Simulation summary

| compound | space group | case | method | remark | result |
|---|---|---|---|---|---|
| O | P4_2/mnm | at 4.5 GPa | r2SCAN+D3(BJ)-ATM | - | magnetic moment per atom 1.00 μB/atom |
| Ca2 O1 S1 | R-3m | - | PBEsol+D3(BJ) | doubtful: it includes the strain energy of another functional's geometry | heat of formation -2.64 eV/atom |
| Ni1 Pd5 | P4/mmm | - | PET-OMat-S (machine-learned potential) | without LO-TO splitting | highest optical phonon frequency at Γ 231 1/cm |
| Co2 Ni2 Ru1 | R-3m | +1.6% biaxial strain in the (0001) plane, other dimensions held | DFT (r2SCAN) | - | density of states N(E) averaged over approximately E_F ± 0.2 eV 1.107 states/eV per atom; spin polarization near E_F -37.29 %; highest spin magnetic moment among all atomic sites 1.978 μB; energy relative to the unstrained structure 10.28 meV/atom; mean in-plane stress σ_∥ (positive = tensile) 8.538 GPa |
| Cl6 Mo1 Na1 | R-3 | - | DFT (r2SCAN) | - | atomic volume 25.5 Å^3/atom |
| Sr3CaO4 | Pm-3m | +1% uniaxial strain along [001] | hybrid DFT (HSE06) | - | mass per unit volume 4.604 g/cc; mean nearest-neighbour distance 2.538 Å; shortest bond length from Ca to its first coordination sphere 2.538 Å; first-shell Ca bond distance (max.) 2.569 Å; mean transverse normal strain -0.226 % |
| Cu2 Sn1 Te3 | Imm2 | at 1.5 GPa | DFT (r2SCAN) | - | density of states N(E) averaged over approximately E_F ± 0.2 eV 0.082 states/eV per atom |
| Cd2 Hg1 Mg1 Te4 | P-42m | at 1 GPa | DFT-PBEsol | without LO-TO splitting | highest optical phonon frequency at Γ 256 1/cm |
| Cd8 S6 Se1 Te1 | Pm | - | DFT (LDA) | - | heat of formation -0.60 eV/atom |
| L12 Pt3Cd | - | -0.8% biaxial strain in the (001) plane | r2SCAN+SOC | - | density of states N(E) averaged over approximately E_F ± 0.2 eV 0.872 states/eV per atom; Fermi velocity averaged over the Fermi surface 3.940 10⁵ m/s; energy relative to the unstrained structure 1.285 meV/atom; mean in-plane stress σ_∥ (positive = tensile) -1.656 GPa |
| Ga1 In2 Te3 | P-3m1 | -1% biaxial strain in the (0001) plane | DFT (r2SCAN) | doubtful | Drude plasma frequency for light polarized along c 5.445 eV; energy relative to the unstrained structure 1.055 meV/atom |
| ScAl4Sb5 | I-4 | - | hybrid DFT (HSE06) | without LO-TO splitting | highest optical phonon frequency at Γ 307 1/cm |